DFT results

## 3C-SiC, Se atom occupying a C lattice site, charge +2
PBEsol (partly with r2SCAN force constants) + T-matrix results
remark: not checked against measurements; the defect's scattering is probably a little low; a weak resonance can come from the cell's size
ν_res for phonon scattering: 4.9 THz

## cubic BAs in F-43m, Fe on B's site, charge +1
r2SCAN + T-matrix results
remark: not checked against measurements
ν_res for phonon scattering: 3.7 THz

## corundum (Al2O3), Bi atom occupying an Al lattice site, neutral
PBEsol (partly with r2SCAN force constants) + T-matrix results
remark: not checked against measurements
ν_res for phonon scattering: 2.8 THz

## zinc-blende AlSb, C atom occupying an Al lattice site, charge +1
r2SCAN + T-matrix results
remark: not checked against measurements; the defect's scattering is probably a little low; a weak resonance can come from the cell's size
ν_res for phonon scattering: 3.1 THz

## zinc-blende InAs, Si atom occupying an In lattice site, charge +1
r2SCAN + T-matrix results
remark: not checked against measurements; the defect's scattering is probably a little low; a weak resonance can come from the cell's size; the host's gap nearly or wholly closes in this functional
ν_res for phonon scattering: 2.5 THz

## zinc-blende AlAs, Sb atom occupying an As lattice site, neutral
PBEsol (partly with r2SCAN force constants) + T-matrix results
remark: not checked against measurements
ν_res for phonon scattering: 2.1 THz

## wurtzite AlN in P63mc, In atom occupying an Al lattice site, neutral
HSE06 (partly with r2SCAN force constants) + T-matrix results
remark: not checked against measurements
ν_res for phonon scattering: 3.9 THz

## Ga1 In1 O4 Zn1 in R3m, Hf atom occupying an In lattice site, ordered model, charge +1
HSE06 (partly with r2SCAN force constants) + T-matrix results
remark: not checked against measurements; the defect's scattering is probably a little low; a weak resonance can come from the cell's size; the real, disordered material conducts heat much less well
ν_res for phonon scattering: 1.6 THz